Computed values

delafossite LaCuO2 in R-3m, Eu substituting for La, 25% Eu / HISS / calculated gap between filled and empty levels 3.571 eV / net spin moment of the cell 6 μB / largest spin moment on one atom 5.965 μB
In6GaAs5Sb2 in Cm, Hf substituting for In (site 1 of 6), 1 in 18 / PBEsol / calculated gap between filled and empty levels 0.000 eV
orthorhombic Sr3SiO in Imma, substitutional Ge on the Si site, substitution level 1/8 / PBEsol / calculated gap between filled and empty levels 0.086 eV
monoclinic ScSb3Se6 in Cm, neutral Se-on-Sb antisite (site 3 of 3), calculated in a cell of 30 atoms / LDA / calculated gap between filled and empty levels 0.000 eV
Ba3HfFe2O9 in P-3m1, neutral Ba vacancy (site 1 of 2), 30-atom cell / r2SCAN / calculated gap between filled and empty levels 0.000 eV
langasite-type Ca3Al3Si2NbO14, substitutional Pb on the Al site, substitution level 1/6 / mTASK / calculated gap between filled and empty levels 0.767 eV
monoclinic ScNiF5 in C2/c, neutral F interstitial, calculated in a cell of 28 atoms / HSE06 (remark: not the ground state) / calculated gap between filled and empty levels 0.272 eV / net spin moment of the cell 9 μB / largest spin moment on one atom 2.335 μB
rhombohedral HgGa4Sb4Te in R3m, substitutional Bi on the Sb site (site 3 of 4), substitution level 1/16 / optB88-vdW / calculated gap between filled and empty levels 0.000 eV
monoclinic Ag3In2GaSe6 in C2, substitutional Cd on the In site (site 1 of 3), substitution level 1/4 / HSE06 / calculated gap between filled and empty levels 0.000 eV
InGa5N2As4 in Pm, Se substituting for As (site 3 of 4), 1 in 8 / HSE06 / calculated gap between filled and empty levels 0.000 eV
MgCd2S3 in P3m1, N substituting for S (site 1 of 6), 1 in 18 / DD-r2SCANH / calculated gap between filled and empty levels 0.000 eV
tetragonal ordered Ge0.875Si0.125 in P-4m2, neutral vacant Ge site (site 3 of 4), calculated in a cell of 32 atoms / r2SCAN / calculated gap between filled and empty levels 0.000 eV
corundum-type In2S3 / LDA / calculated gap between filled and empty levels 0.111 eV
monoclinic Zn4Ge4SiAs7 in C2, far configuration / vdW-DF3-opt2 / calculated gap between filled and empty levels 0.000 eV
monoclinic SnGeSeTe in Cm, substitutional Sb on the Se site, substitution level 1/9 / optB88-vdW / calculated gap between filled and empty levels 0.000 eV
monoclinic ordered Cd0.5Zn0.5O in Cm, substitutional Sn on the Cd site (site 4 of 4), substitution level 1/8 / SG4 / calculated gap between filled and empty levels 0.000 eV